Q: What does r2SCAN+rVV10 give for the (100) facet of tetragonal Hf2Ni2Sn (P42/mnm, No. 136) (3.5 Å film)?
A: The electronic density of states near the Fermi level (within about 0.4 eV) is 0.969 states/eV per atom.

Task: estimate the r2SCANh result for triclinic Hf3O12Y4 (P-1, No. 2).
Answer: calculated band gap 6.0 eV

Task: estimate the HISS result for a Pb atom occupying a Ti lattice site (Pb_Ti) (site 3 of 3) in rhombohedral N7Ti5Zr2 (R-3m, No. 166) (6.67% Pb) (remark: doubtful: the cells may differ in a second way, such as a distortion that only some of them made, so their differences needn't come from the stated change).
Answer: electronic density of states near the Fermi level (within about 0.4 eV) 0.192 states/eV per atom

Q: What does optB88-vdW give for Br substituting for S (next to 1 Nb and 2 Ta) in TaNb2WS8 (Pmm2) (1 in 16) (remark: doubtful: it includes the strain energy of another functional's geometry)?
A: The substitutional energy is -0.3 eV.